Calculated properties

With r2SCAN meta-GGA, we obtain for Ca<sub>2</sub>Au<sub>9</sub>Ga<sub>3</sub> (C222) a DOS at E<sub>F</sub> with SOC of 0.29 per eV per atom. Calculations on Pd5PtBi2 (Pbam) with r2SCAN meta-GGA yield a DOS at E<sub>F</sub> with SOC of 0.87 per eV per atom. Calculations on SrMgAu<sub>2</sub>Ga<sub>2</sub> (P-3m1) with r2SCAN meta-GGA yield a DOS at E<sub>F</sub> with SOC of 0.32 per eV per atom. With r2SCAN meta-GGA, we obtain for ThCoSn (P-62m) a DOS at E<sub>F</sub> with SOC of 0.28 per eV per atom. Calculations on RhAuBi<sub>3</sub> (P2<sub>1</sub>/c) with r2SCAN+rVV10 yield a DOS at E<sub>F</sub> with SOC of 0.50 per eV per atom. Calculations on Sr<sub>2</sub>IrBiN (P4/mmm) with r2SCAN+rVV10 yield a DOS at E<sub>F</sub> with SOC of 0.40 per eV per atom. With r2SCAN meta-GGA, we obtain for IrAl<sub>3</sub> (Cmcm) a DOS at E<sub>F</sub> with SOC of 0.20 per eV per atom and an E<sub>coh</sub> with spin-orbit coupling of 4.95 eV atom⁻¹. With r2SCAN+rVV10, we obtain for TlAg<sub>2</sub>Np<sub>3</sub>S<sub>8</sub> (R3m) a DOS at E<sub>F</sub> with SOC of 0.22 per eV per atom. Calculations on PbBiOsO<sub>6</sub> (P-31c) with r2SCAN meta-GGA yield a DOS at E<sub>F</sub> with SOC of 0.34 per eV per atom. Calculations on Ni<sub>4</sub>IrCu (C2/m) with r2SCAN meta-GGA yield a DOS at E<sub>F</sub> with SOC of 1.15 per eV per atom and an E<sub>coh</sub> with spin-orbit coupling of 4.73 eV atom⁻¹. Calculations on Am<sub>4</sub>Ti<sub>4</sub>O<sub>9</sub>S<sub>4</sub> (Cm) with r2SCAN meta-GGA yield a DOS at E<sub>F</sub> with SOC of 0.64 per eV per atom. Calculations on PaPdP<sub>2</sub> (I4/mmm) with r2SCAN meta-GGA yield a DOS at E<sub>F</sub> with SOC of 0.32 per eV per atom. With r2SCAN meta-GGA, we obtain for Ca2Os3B5 (C2) a DOS at E<sub>F</sub> with SOC of 0.33 per eV per atom and an E<sub>coh</sub> with spin-orbit coupling of 6.28 eV atom⁻¹. Calculations on NiPt4Ag (P4/mmm) with r2SCAN meta-GGA yield a DOS at E<sub>F</sub> with SOC of 0.71 per eV per atom. Calculations on CrFe<sub>4</sub>Pt (F-43m) with r2SCAN meta-GGA yield a DOS at E<sub>F</sub> with SOC of 0.51 per eV per atom and an E<sub>coh</sub> with spin-orbit coupling of 4.58 eV atom⁻¹. Calculations on Pa<sub>2</sub>GeAs<sub>3</sub> (P-4m2) with r2SCAN meta-GGA yield a DOS at E<sub>F</sub> with SOC of 0.58 per eV per atom. Calculations on AcRuOsSi<sub>2</sub> (I-4m2) with r2SCAN meta-GGA yield a DOS at E<sub>F</sub> with SOC of 0.33 per eV per atom. Calculations on MgPa<sub>8</sub>S<sub>17</sub> (C2/m) with r2SCAN meta-GGA yield a DOS at E<sub>F</sub> with SOC of 0.61 per eV per atom. Calculations on Y2Sn3 (P-1) with r2SCAN meta-GGA yield a DOS at E<sub>F</sub> with SOC of 0.47 per eV per atom. With r2SCAN meta-GGA, we obtain for SrIrBN (P4/nmm) a DOS at E<sub>F</sub> with SOC of 0.41 per eV per atom. With r2SCAN meta-GGA, we obtain for Ca3Ni2Sn3 (C2/m) a DOS at E<sub>F</sub> with SOC of 0.56 per eV per atom. Calculations on Ba<sub>2</sub>InSn<sub>7</sub> (P-4m2) with r2SCAN meta-GGA yield a DOS at E<sub>F</sub> with SOC of 0.42 per eV per atom. With r2SCAN meta-GGA, we obtain for Hf3CoAl3Ge2 (P-62m) a DOS at E<sub>F</sub> with SOC of 0.38 per eV per atom. Calculations on WMo (Cmmm) with r2SCAN meta-GGA yield a DOS at E<sub>F</sub> with SOC of 0.45 per eV per atom.